First-principles data

[r²SCAN] Y3NbO7 (C2221): frequency ω of the strongest infrared-active mode = 356 cm-1, intensity of the strongest infrared line = 1841 km/mol, IR intensity summed over all modes = 13347 km/mol, highest polar LO phonon frequency = 863 cm-1
[r²SCAN and HSE06] Sr3CoON2 (P4/mmm, #123): frequency ω of the strongest infrared-active mode = 177 cm-1, intensity of the strongest infrared line = 1245 km/mol, IR intensity summed over all modes = 4889 km/mol, highest polar LO phonon frequency = 802 cm-1
[r²SCAN+U and HSE06] FeAu3O6 (C2/m, #12): frequency ω of the strongest infrared-active mode = 666 cm-1, intensity of the strongest infrared line = 2145 km/mol, IR intensity summed over all modes = 5688 km/mol, highest polar LO phonon frequency = 746 cm-1
[r²SCAN+rVV10 and HSE06] C22H22MnN8O6S2 (P-1, #2): frequency ω of the strongest infrared-active mode = 3327 cm-1, intensity of the strongest infrared line = 4374 km/mol, IR intensity summed over all modes = 16934 km/mol, highest polar LO phonon frequency = 3351 cm-1
[r²SCAN+U and HSE06] Co2(PO4)(OH) (Pnnm): frequency ω of the strongest infrared-active mode = 997 cm-1, intensity of the strongest infrared line = 1095 km/mol, IR intensity summed over all modes = 5273 km/mol, highest polar LO phonon frequency = 3766 cm-1
[r²SCAN+rVV10 and r²SCAN] BaSiSe3 (C2/m, #12): frequency ω of the strongest infrared-active mode = 405 cm-1, intensity of the strongest infrared line = 535 km/mol, IR intensity summed over all modes = 1303 km/mol, highest polar LO phonon frequency = 498 cm-1
[r²SCAN and HSE06] CuGeO3 (R-3, #148): frequency ω of the strongest infrared-active mode = 735 cm-1, intensity of the strongest infrared line = 464 km/mol, IR intensity summed over all modes = 2542 km/mol, highest polar LO phonon frequency = 881 cm-1
[r²SCAN and HSE06] berthierite (FeSb2S4): frequency ω of the strongest infrared-active mode = 108 cm-1, intensity of the strongest infrared line = 655 km/mol, IR intensity summed over all modes = 3521 km/mol, highest polar LO phonon frequency = 354 cm-1
[r²SCAN+rVV10 and r²SCAN] NaGaCl4 (P212121): frequency ω of the strongest infrared-active mode = 369 cm-1, intensity of the strongest infrared line = 143 km/mol, IR intensity summed over all modes = 777 km/mol, highest polar LO phonon frequency = 398 cm-1
[r²SCAN+rVV10 and r²SCAN] Ag2TeSeS2 (Cc): frequency ω of the strongest infrared-active mode = 302 cm-1, intensity of the strongest infrared line = 406 km/mol, IR intensity summed over all modes = 1316 km/mol, highest polar LO phonon frequency = 353 cm-1
[r²SCAN] CuMo2SbO8 (C2/c): frequency ω of the strongest infrared-active mode = 514 cm-1, intensity of the strongest infrared line = 3551 km/mol, IR intensity summed over all modes = 16268 km/mol, highest polar LO phonon frequency = 880 cm-1
[r²SCAN] Ca3Ga2P4 (Pnnm): frequency ω of the strongest infrared-active mode = 276 cm-1, intensity of the strongest infrared line = 1197 km/mol, IR intensity summed over all modes = 5081 km/mol, highest polar LO phonon frequency = 379 cm-1
[r²SCAN+rVV10 and r²SCAN] Ba2SiSe5 (Cm, #8): frequency ω of the strongest infrared-active mode = 464 cm-1, intensity of the strongest infrared line = 286 km/mol, IR intensity summed over all modes = 1387 km/mol, highest polar LO phonon frequency = 476 cm-1
[r²SCAN] MgGa2SiAs4 (I-42m, #121): frequency ω of the strongest infrared-active mode = 245 cm-1, intensity of the strongest infrared line = 471 km/mol, IR intensity summed over all modes = 1951 km/mol, highest polar LO phonon frequency = 397 cm-1
[r²SCAN] AgGeBO4 (I-4, #82): frequency ω of the strongest infrared-active mode = 888 cm-1, intensity of the strongest infrared line = 2815 km/mol, IR intensity summed over all modes = 5722 km/mol, highest polar LO phonon frequency = 1037 cm-1
[r²SCAN+rVV10 and r²SCAN] vacancy-ordered double perovskite Cs2HfI6: frequency ω of the strongest infrared-active mode = 154 cm-1, intensity of the strongest infrared line = 516 km/mol, IR intensity summed over all modes = 699 km/mol, highest polar LO phonon frequency = 172 cm-1